PW6B95-D3(BJ)//ωB97X-D3(BJ) run on gas-phase reaction between TaBr5 and SiH3 yielding TaBr4 and SiH3Br by abstraction (remark: the same calculation in ωB97M-V missed its lab check on transition metals' reaction enthalpies; strong spin-orbit coupling is left out) finished: enthalpy of reaction at 298 K = -109.9 kJ mol⁻¹
DD-PBE0 on HSE06 geometries run on β-trisilicon tetranitride, Si(i), charge -1, spin 1/2, about Cs symmetry, nucleus: Si with 4 N at 1.83 to 1.84 Å and 1 Si at 2.28 Å, 2.28 Å from the atom with the most spin (remark: the isotropic part lacks core polarization) finished: isotropic ²⁹Si hyperfine parameter A_iso = 20.9 MHz, ²⁹Si anisotropic hyperfine parameter b (with A∥ = a + 2b) = 0.77 MHz
hybrid DFT (HSE06) run on SiO2/Si0.75Ge0.25(110) strained to Si, Ge atom (bonded to 3 Si at 2.38 to 2.39 Å and 1 Ge at 2.44 Å; 6.8 Å into the Si0.75Ge0.25 from the interface) in a stack (remark: one small model of the interface) finished: ground-state IAO charge of Ge = -0.06 e
r²SCAN+rVV10 run on amorphous TiO2 with 4.1×10¹⁴ OH/cm², reaction C2H3O2* + H2 → AcOH + H* at a full inhibitor layer of acetic acid (bound by AcOH + OH* → C2H3O2* + H2O; 4.1 per nm²), in-plane cell area 1.46 nm² (remark: one patch of a glass that a learned potential made) finished: ZPE(TS) − ZPE(separated reactants) = 0.07 eV